bilayer of GaSe-type GaInS2 (S-Ga-In-S from the bottom) on HfSe2 in AbC BccB stacking, registry given bottom first, anions in caps, strained to a shared lattice constant a / HSE06 on r²SCAN+rVV10 geometries (remark: not checked against measurements) / theoretical band-gap energy 1.20 eV
hexagonal La₂O₃ (No. 164), Zr(La)-Hf(La) pair, charge +1, spin 1/2, about Cs symmetry, nucleus: Hf with 6 O at 2.12 to 2.14 Å, part of the defect, 4.0 Å from the atom with the most spin / PBEsol on HSE06 geometries (remark: this charge is never the stable one; the isotropic part lacks core polarization) / ¹⁷⁷Hf Fermi contact hyperfine interaction 19.2 MHz / ¹⁷⁷Hf dipolar HFC A_dip (A∥ = A_iso + 2A_dip) 0.55 MHz